Calculated properties

formula, system, method, remark, total cross section for ionization by electron impact at 15 eV [Å²], total cross section for ionization by electron impact at 20 eV [Å²], total cross section for ionization by electron impact at 30 eV [Å²], total cross section for ionization by electron impact at 50 eV [Å²], total cross section for ionization by electron impact at 70 eV [Å²], total cross section for ionization by electron impact at 100 eV [Å²]
gaseous NbF5(CO), name: carbonylpentafluoroniobium, binary-encounter-Bethe (BEB) theory on G0W0 levels//ωB97X-D3(BJ), not checked against measurements, 0.0170, 1.61, 5.39, 9.50, 11.3, 12.2
gaseous GeF3(OH), name: trifluoro(hydroxy)germane, binary-encounter-Bethe (BEB) theory on G0W0 levels//ωB97X-D3(BJ), not checked against measurements, 0.0528, 1.08, 3.50, 6.13, 7.23, 7.70